ordered In0.75Ga0.25Te0.5Se0.25S0.25, sheet
functional: PBEsol
remark: doubtful: it includes the strain energy of another functional's geometry
enthalpy of mixing from the two-dimensional end members In4Te2SeS and Ga4Te2SeS of the same structure type: 5.787 meV/atom